Task: estimate the r2SCAN+rVV10 result for the reaction SiCl4(g) → SiCl3* + Cl* (dissociative adsorption; SiCl3 goes to the Ge atom and Cl to the Sn atom) at neighbouring atoms of two dimers in one row (bare Ge and bare Sn) on hydrogen-passivated (2×1) reconstruction of the germanium (001) surface, outside the reaction site (2.56 nm² surface cell).
Answer: TS distance between the Si and Ge atoms that become bonded 2.93 Å, TS distance between the Cl and Sn atoms that become bonded 3.57 Å, TS bond length of the Si–Cl bond that is cleaved 2.07 Å and lower bound on the TS imaginary frequency 71 cm-1